Within r2SCAN ΔSCF, an O atom (of a hydroxyl; neighbours Ga at 2.03 Å (which has 5 O), Ga at 2.10 Å (5 O), In at 2.31 Å (6 O); H at 0.971 Å; 0.97 Å from the defect) at interstitial H (charge +1; as a hydroxyl; nearest metals Ga at 2.5 Å, In at 2.6 Å, Ga at 2.6 Å, Ga at 2.7 Å and In at 2.8 Å) in amorphous In-Ga oxide (In:Ga = 1:1) (remark: a learned potential made the glass; includes a lasting rearrangement of the glass; without the cell's charged background, about 0.2 eV higher per unit of positive charge) is found to have an E_B(O 1s) − ⟨E_B(O 1s, defect-free film)⟩ of 1.48 eV. Within r2SCAN, vacancy-mediated Sc diffusion in orthorhombic nickel monosilicide (NiSi) (Pnma, No. 62) (at a Ni lattice site with a paired Ni vacancy, cell axes ordered b < a < c) (remark: not checked against measurements; the host rearranges differently round the pair and the lone vacancy; in the lowest pair an atom of Si has filled the Ni vacancy and left its own site empty) is found to have a vacancy–solute binding energy, positive for attraction of 1.15 eV. Within r2SCAN+rVV10, a C atom (in a molecule with no bond to the surface; bonded to 3 H and N; one of 6 alike) of intact adsorbed HfCp(NMe2)3 on bare MgO(100) surface (at a coverage of 0.71/nm²) is found to have a shortest C-H bond distance of 1.09 Å, a maximum C–H bond length of 1.10 Å, a d_C-N of 1.46 Å and a height z (z = 0 at the top heavy atom of the adsorbate-free surface) of 2.9 Å. Within r2SCAN+rVV10, the reaction Cl* + H* → HCl(g) (recombinative desorption) at two top atoms that face each other across a trough (Ga-Cl and N-H) on otherwise clean (101̄0)-oriented GaN surface (slab model with a 1.32 nm² lateral cell) is found to have a zero-point energy correction to the reaction energy to the separated products of -0.16 eV.